Calculated properties

crystal	system	theory	remark	quadrupole coupling C_Q of ⁶⁷Zn [MHz]
glassy InGaZnO4	Zn atom (bonded to 4 O; 2.53 Å from the defect) at interstitial H (charge +1; as a hydroxyl; nearest metals Zn at 2.5 Å, Zn at 2.5 Å, In at 2.6 Å, Zn at 2.7 Å and Ga at 3.1 Å)	HSE06 on r2SCAN geometries	such values missed their lab check; a learned potential made the glass; includes a lasting rearrangement of the glass; the sign means little, as η is near 1	-29.8